Simulation summary

TaSbO5 (Pmc2_1) by LAK (remark: doubtful) → me* 0.88 mₑ
HgZnSe2 (R3m), under biaxial strain of +0.8% in the (11-20) plane by PBE → unit-cell parameter a 4.246 Å, lattice parameter c 21.07 Å, density 6.470 g/cm³, average nearest-neighbor distance ⟨dNN⟩ 2.547 Å, shortest Hg nearest-neighbour distance 2.679 Å, longest center-to-vertex distance in the Hg coordination polyhedron 2.690 Å
WSnS4 (P-6m2) by r2SCAN+rVV10 → atomic volume 20.1 Å³ per atom
GeSnO4 (P-4m2) by PBEsol → calculated minimum vertical band gap 0.876 eV